DFT results

bare Mo(110) surface relative to amorphous SiO2 with 4.1 OH nm⁻², initial uptake of bis(cyclopentadienyl)dihydridomolybdenum with no inhibitor, precursor supplied at 10 Pa; transition-state theory on optB88-vdW//r2SCAN+rVV10 (no better than guessing on published processes) (remark: r2SCAN+rVV10 missed its lab check on sticking probabilities; first steps on ideal surfaces, not a film's selectivity; one patch of a glass that a learned potential made; the slab has a lower form; this approach missed its lab check on selectivity; uptake on Mo(110) may be too high; uptake on SiO2 may be too high); lg of the substrate-to-substrate uptake rate ratio, Mo(110) divided by SiO2, T = 350 °C: 3.4